| Crystal | Symmetry | System | Method | Remark | ΔE$_{f}$ [eV atom⁻¹] |
|---|---|---|---|---|---|
| Cu$_{2}$NiMo | P4mm | - | r²SCAN | - | 0.08 |
| AlNb$_{2}$Ta | P4/mmm | - | PET-MAD-S 1.6 (machine-learned potential) | - | -0.16 |
| PtCoLa$_{2}$O$_{6}$ | P2$_{1}$/c | - | optB88-vdW | doubtful: it includes the strain energy of another functional's geometry | -2.41 |
| YTaN2O | Ima2 | - | MACE-MPA-0+D3(BJ) (machine-learned potential) | - | -2.07 |
| InGa2TeSe2 | Cm | sheet, 1 layer | vdW-DF-cx | doubtful: it includes the strain energy of another functional's geometry | -0.40 |
| Sn$_{8}$Ni$_{4}$PtPd$_{3}$ | I4mm | - | r²SCAN | - | -0.18 |
| Sr$_{4}$Sb$_{2}$O | I4mm | - | PBEsol | - | -1.62 |
| RuNbP | Pnma | - | MACE-MPA-0 (machine-learned potential) | - | -0.86 |
| Ni$_{4}$TiHf$_{3}$Si$_{4}$ | P$\bar{4}$3m | - | rSCAN | doubtful: it includes the strain energy of another functional's geometry | -0.83 |
| ZnCd$_{3}$Mg$_{2}$Te$_{6}$ | Cm | - | rSCAN | doubtful: it includes the strain energy of another functional's geometry | -0.72 |
| Rh3Zn2Al | Cmmm | - | PET-OMAD-S (machine-learned potential) | - | -0.67 |
| Sr4CdInSnSi | Cm | - | PET-OMAD-S (machine-learned potential) | - | -0.47 |